Simulation summary

* Pt2Ni5Fe2 [No. 12]: DFT (r2SCAN) electric field gradient (EFG) Vzz at platinum nuclei -9.60 ×10²¹ V/m², asymmetry parameter of the electric field gradient at Pt 0.59
* HgFr2H4 [No. 62]: DFT (r2SCAN) electric field gradient (EFG) Vzz at mercury nuclei -4.26 ×10²¹ V/m², asymmetry parameter of the electric field gradient at Hg 0.97, magnitude of the Hg quadrupole coupling constant 39.8 MHz, Hg NQR frequency ν_NQR (highest line) 22.8 MHz
* Ir2ZrScCa [No. 119]: DFT (r2SCAN) electric field gradient (EFG) Vzz at iridium nuclei -25.1 ×10²¹ V/m², asymmetry parameter of the electric field gradient at Ir 0.06, magnitude of the Ir quadrupole coupling constant 496 MHz, Ir NQR frequency ν_NQR (highest line) 248 MHz
* Ga4IrCoY2 [No. 38]: DFT (r2SCAN) electric field gradient (EFG) Vzz at cobalt nuclei 0.42 ×10²¹ V/m², asymmetry parameter of the electric field gradient at Co 0.38, magnitude of the Co quadrupole coupling constant 4.31 MHz, Co NQR frequency ν_NQR (highest line) 0.909 MHz, electric field gradient (EFG) Vzz at iridium nuclei -9.03 ×10²¹ V/m², asymmetry parameter of the electric field gradient at Ir 0.90
* Au2SeBr6 [No. 15]: r2SCAN+rVV10 electric field gradient (EFG) Vzz at gold nuclei -30.2 ×10²¹ V/m², asymmetry parameter of the electric field gradient at Au 0.27, magnitude of the Au quadrupole coupling constant 399 MHz, Au NQR frequency ν_NQR (highest line) 202 MHz
* IrPtSr2N2 [No. 47]: DFT (r2SCAN) electric field gradient (EFG) Vzz at iridium nuclei -56.4 ×10²¹ V/m², asymmetry parameter of the electric field gradient at Ir 0.10
* PtPd3Ba8 [No. 166]: r2SCAN+rVV10 electric field gradient (EFG) Vzz at platinum nuclei -3.13 ×10²¹ V/m², asymmetry parameter of the electric field gradient at Pt 0.00
* InAuZr4C2 [No. 187]: DFT (r2SCAN) electric field gradient (EFG) Vzz at gold nuclei -30.0 ×10²¹ V/m², asymmetry parameter of the electric field gradient at Au 0.00, magnitude of the Au quadrupole coupling constant 396 MHz, Au NQR frequency ν_NQR (highest line) 198 MHz
* Pt9MnTa2 [No. 123]: DFT (r2SCAN) electric field gradient (EFG) Vzz at tantalum nuclei -0.76 ×10²¹ V/m², magnitude of the Ta quadrupole coupling constant 58.3 MHz, Ta NQR frequency ν_NQR (highest line) 12.5 MHz
* MgYTe2 [No. 38]: r2SCAN+rVV10 electric field gradient (EFG) Vzz at magnesium nuclei -1.04 ×10²¹ V/m², asymmetry parameter of the electric field gradient at Mg 0.19, magnitude of the Mg quadrupole coupling constant 5.00 MHz, Mg NQR frequency ν_NQR (highest line) 1.49 MHz
* IrTi4Hf [No. 12]: DFT (r2SCAN) electric field gradient (EFG) Vzz at hafnium nuclei 13.1 ×10²¹ V/m², asymmetry parameter of the electric field gradient at Hf 0.53, magnitude of the Hf quadrupole coupling constant 1064 MHz, Hf NQR frequency ν_NQR (highest line) 221 MHz, electric field gradient (EFG) Vzz at iridium nuclei -7.09 ×10²¹ V/m², asymmetry parameter of the electric field gradient at Ir 0.63
* Sr3Ca2Pt2 [C2/c]: DFT (r2SCAN) electric field gradient (EFG) Vzz at platinum nuclei -7.05 ×10²¹ V/m², asymmetry parameter of the electric field gradient at Pt 1
* Sn2SeS [No. 166]: r2SCAN+rVV10 electric field gradient (EFG) Vzz at tin nuclei -0.08 ×10²¹ V/m², asymmetry parameter of the electric field gradient at Sn 0.00
* Ga4Ir2Co [No. 166]: DFT (r2SCAN) electric field gradient (EFG) Vzz at iridium nuclei 2.07 ×10²¹ V/m², asymmetry parameter of the electric field gradient at Ir 0.00
* AuPt3Ca2Ge4 [No. 115]: DFT (r2SCAN) electric field gradient (EFG) Vzz at gold nuclei 6.77 ×10²¹ V/m², asymmetry parameter of the electric field gradient at Au 0.00
* PtPd4Mg5 [No. 123]: DFT (r2SCAN) electric field gradient (EFG) Vzz at platinum nuclei -3.65 ×10²¹ V/m², asymmetry parameter of the electric field gradient at Pt 0.00
* AuY5Te4 [No. 87]: r2SCAN+rVV10 electric field gradient (EFG) Vzz at gold nuclei -18.2 ×10²¹ V/m², asymmetry parameter of the electric field gradient at Au 0.00, magnitude of the Au quadrupole coupling constant 241 MHz, Au NQR frequency ν_NQR (highest line) 121 MHz
* MoPd6Pt [Amm2]: DFT (r2SCAN) electric field gradient (EFG) Vzz at platinum nuclei 8.28 ×10²¹ V/m², asymmetry parameter of the electric field gradient at Pt 0.75
* La5AgBi3 [P63/mcm]: r2SCAN+rVV10 electric field gradient (EFG) Vzz at silver nuclei -5.70 ×10²¹ V/m², asymmetry parameter of the electric field gradient at Ag 0.00, electric field gradient (EFG) Vzz at bismuth nuclei -5.28 ×10²¹ V/m², asymmetry parameter of the electric field gradient at Bi 0.88, magnitude of the Bi quadrupole coupling constant 53.8 MHz, Bi NQR frequency ν_NQR (highest line) 8.38 MHz
* IrAuF6 [No. 2]: r2SCAN+rVV10 electric field gradient (EFG) Vzz at gold nuclei -18.4 ×10²¹ V/m², asymmetry parameter of the electric field gradient at Au 0.38, magnitude of the Au quadrupole coupling constant 244 MHz, Au NQR frequency ν_NQR (highest line) 125 MHz, electric field gradient (EFG) Vzz at iridium nuclei -27.9 ×10²¹ V/m², asymmetry parameter of the electric field gradient at Ir 0.77
* AuRb2BrF8 [No. 71]: DFT (r2SCAN) electric field gradient (EFG) Vzz at gold nuclei -18.6 ×10²¹ V/m², asymmetry parameter of the electric field gradient at Au 0.27
* Sc2PtCuAl4 [Amm2]: DFT (r2SCAN) electric field gradient (EFG) Vzz at platinum nuclei 15.8 ×10²¹ V/m², asymmetry parameter of the electric field gradient at Pt 0.10
* OsRuRbO6 [No. 74]: DFT (r2SCAN) electric field gradient (EFG) Vzz at osmium nuclei 14.5 ×10²¹ V/m², asymmetry parameter of the electric field gradient at Os 1, magnitude of the Os quadrupole coupling constant 301 MHz, Os NQR frequency ν_NQR (highest line) 174 MHz
* AuCs2Cl [No. 63]: r2SCAN+rVV10 electric field gradient (EFG) Vzz at gold nuclei 18.5 ×10²¹ V/m², asymmetry parameter of the electric field gradient at Au 0.41, magnitude of the Au quadrupole coupling constant 245 MHz, Au NQR frequency ν_NQR (highest line) 126 MHz
* Ga12Ir6Ba [No. 166]: DFT (r2SCAN) electric field gradient (EFG) Vzz at iridium nuclei -9.40 ×10²¹ V/m², asymmetry parameter of the electric field gradient at Ir 0.84
* CuAuSe3S [P21/m]: DFT (r2SCAN) electric field gradient (EFG) Vzz at gold nuclei 25.7 ×10²¹ V/m², asymmetry parameter of the electric field gradient at Au 0.21
* Os2K3P3 [No. 11]: DFT (r2SCAN) electric field gradient (EFG) Vzz at osmium nuclei -22.1 ×10²¹ V/m², asymmetry parameter of the electric field gradient at Os 0.45, magnitude of the Os quadrupole coupling constant 460 MHz, Os NQR frequency ν_NQR (highest line) 238 MHz
* IrZr3S [No. 63]: DFT (r2SCAN) electric field gradient (EFG) Vzz at iridium nuclei 31.8 ×10²¹ V/m², asymmetry parameter of the electric field gradient at Ir 0.65, magnitude of the Ir quadrupole coupling constant 626 MHz, Ir NQR frequency ν_NQR (highest line) 334 MHz
* BiCdIrO6 [P-31c]: DFT (r2SCAN) electric field gradient (EFG) Vzz at iridium nuclei 4.47 ×10²¹ V/m², asymmetry parameter of the electric field gradient at Ir 0.00, magnitude of the Ir quadrupole coupling constant 88.1 MHz, Ir NQR frequency ν_NQR (highest line) 44.1 MHz
* AlAuCu [No. 12]: DFT (r2SCAN) electric field gradient (EFG) Vzz at gold nuclei 13.6 ×10²¹ V/m², asymmetry parameter of the electric field gradient at Au 0.62
* BaAuZn2Ga [I4mm]: DFT (r2SCAN) electric field gradient (EFG) Vzz at gold nuclei -11.6 ×10²¹ V/m², asymmetry parameter of the electric field gradient at Au 0.00
* Nb2NiOsSn2 [I-42d]: DFT (r2SCAN) electric field gradient (EFG) Vzz at osmium nuclei 3.18 ×10²¹ V/m², asymmetry parameter of the electric field gradient at Os 0.00, magnitude of the Os quadrupole coupling constant 66.0 MHz, Os NQR frequency ν_NQR (highest line) 33.0 MHz